DFT results

| Formula | Symmetry | Case | Theory | Result |
|---|---|---|---|---|
| Hf3ZrO | P1 | point defect O(i)⁰, 30-atom host supercell | DFT-r2SCAN | electronic density of states near the Fermi level (within about 0.4 eV) 0.521 states/eV per atom |
| PtNi3Si2 | P4mm | Ge substituting for Si (next to 5 Ni and 4 Pt), 1 in 8 | DFT-HSE06 | electronic density of states near the Fermi level (within about 0.4 eV) 0.148 states/eV per atom |
| Mg6La2Si3 | P31m | - | SG4 | electronic density of states near the Fermi level (within about 0.4 eV) 0.240 states/eV per atom |
| LaCu5 | F-43m | point defect V(Cu)⁰ (6-fold site), 24-atom host supercell | DFT-PBEsol | electronic density of states near the Fermi level (within about 0.4 eV) 0.468 states/eV per atom |
| MnAu2Ga | Fm-3m | point defect Ge(Ga), 1 in every 8 substituted | AM05 | electronic density of states near the Fermi level (within about 0.4 eV) 0.409 states/eV per atom; spin polarization around the Fermi energy -21.63 %; maximum atom-resolved spin moment 3.852 μB |
| MgZrPd2 | P4/mmm | point defect Pd(Mg)⁰, 32-atom host supercell | r2SCAN+D3(BJ)-ATM+SOC | electronic density of states near the Fermi level (within about 0.4 eV) 0.645 states/eV per atom |
| Cu6InO8 | I4/mmm | - | DFT-HSE06 | electronic density of states near the Fermi level (within about 0.4 eV) 0.327 states/eV per atom |
| Pd5CuAl6 | P2/m | point defect H(i)⁰, 24-atom host supercell | vdW-DF-cx | electronic density of states near the Fermi level (within about 0.4 eV) 0.247 states/eV per atom |
| Sc3As2 | Pnma | point defect Sn(As) (7-fold site), 1 in every 16 substituted | DFT-r2SCAN | electronic density of states near the Fermi level (within about 0.4 eV) 0.731 states/eV per atom |
| Ca2GaBi4 | I4/mmm | point defect Ga(Bi)⁰, 28-atom host supercell | DFT-r2SCAN | electronic density of states near the Fermi level (within about 0.4 eV) 0.422 states/eV per atom |
| PdAg | P-6m2 | point defect Ag(Pd)⁰, 36-atom host supercell | DFT-PBEsol | electronic density of states near the Fermi level (within about 0.4 eV) 0.483 states/eV per atom |
| tetragonal Pt3Al | P4/mbm | point defect Na(Al), 1 in every 8 substituted | BLYP | electronic density of states near the Fermi level (within about 0.4 eV) 0.637 states/eV per atom |